First-principles data

r²SCAN predicts that CuTaO3 in R-3c has an electron band mass of 0.60 m₀.

GFN1-xTB (tight binding) gives WSeS in #187 (superlattice, 4/4 stacking) an electron band mass of 0.83 m₀.

GGA-PBE gives ordered Cd0.5Mg0.25Zn0.25Se0.25Te0.75 in #6 (superlattice, 1/1 stacking) an electron band mass of 0.09 m₀.

GGA-PBE gives YInN2 in #166 an electron band mass of 0.20 m₀.

GGA-PBE predicts that ordered Mg0.5Cd0.5Te in #115 has an electron band mass of 0.13 m₀.

GGA-PBE gives Sn2Pb2SSe3 in Pm (2 + 2 superlattice) an electron band mass of 0.24 m₀.

GGA-PBE predicts that InAl2PAs2 in #44 has an electron band mass of 0.09 m₀.

GGA-PBEsol gives TiSi2C3 in #186 an electron band mass of 0.91 m₀.

GGA-PBE gives ScNbO4 in #65 an electron band mass of 0.87 m₀.

GGA-PBEsol gives ordered In0.25Ga0.25Al0.5N in #6 (superlattice, 1/1 stacking) an electron band mass of 0.21 m₀.

GGA-PBE predicts that ordered Cd0.25Mg0.25Zn0.5Se0.5S0.5 in #35 (superlattice, 1/1 stacking) has an electron band mass of 0.14 m₀.

GGA-PBE gives ordered AlP0.75As0.25 in #38 an electron band mass of 0.31 m₀.

GGA-PBE predicts that RbO in #71 has an electron band mass of 0.63 m₀.

PBE+D3(BJ) gives ordered CsI0.5Br0.5 in #47 (superlattice, 3/3 stacking) an electron band mass of 0.29 m₀.

GLLB-SC predicts that Cd3STe2 in #44 has an electron band mass of 0.11 m₀.

GGA-PBE predicts that ZrSnS3Te in P2 (2 + 2 superlattice) has an electron band mass of 0.55 m₀.

GGA-PBEsol predicts that KLiTa2O6 in R3 (remark: doubtful: the result may have an error that comes from the set-up or the analysis) has an electron band mass of 0.72 m₀.

RPBE predicts that Cd3STeSe in #25 (superlattice, 1/1 stacking) has an electron band mass of 0.09 m₀.

r²SCAN gives HfSi2C3 in #186 an electron band mass of 0.69 m₀.

GGA-PBEsol gives Ca4AsPO in #107 (superlattice, 1/1 stacking) an electron band mass of 0.27 m₀.

GGA-PBEsol predicts that HfSnGeSiO8 in #82 (superlattice, 1/1 stacking) has an electron band mass of 0.35 m₀.

GGA-PBEsol predicts that RbKNb2O6 in Pma2 (2 + 2 superlattice) (remark: doubtful) has an electron band mass of 0.45 m₀.

GGA-PBE gives ordered CsNaTe0.5S0.5 in #11 (superlattice, 2/2 stacking) an electron band mass of 0.25 m₀.

GGA-PBEsol gives Y2TaNbO8 in P-4m2 (1 + 1 superlattice) an electron band mass of 0.47 m₀.